DFT results

## Y$_5$Ru$_2$In$_2$ [Cmce, #64]
r²SCAN results
unscreened Drude plasma frequency ħω_p: 2.23 eV
unscreened plasma energy (minimum over polarisation directions): 1.61 eV
lowest volume plasmon energy E$_p$: 12.48 eV
plasmonic FOM (−Re ε/Im ε) at 633 nm: 0.31
α$_s$ (opaque sample): 39 %
visible light transmission (VLT) through a 10 nm film: 27 %

## Cr$_6$GaSi [Pm$\bar{3}$, #200]
r²SCAN results
unscreened Drude plasma frequency ħω_p: 2.67 eV
lowest volume plasmon energy E$_p$: 20.07 eV
α$_s$ (opaque sample): 43 %
visible light transmission (VLT) through a 10 nm film: 17 %
⟨ε$_2$^inter⟩ (800–2500 nm): 37